Compound & Space group & Case & Method & Calculated VBM–CBM gap [eV] & measured \\
\hline
LiSbS2 & C2/c & +1.6% uniaxial strain along [010], other dimensions held & PBE+SOC & 0.00 & - \\
rock-salt MgTe & - & starting from the halite prototype & HSE06@PBE & 1.07 & MgTe (phase not stated): band gap = 3.49 eV \\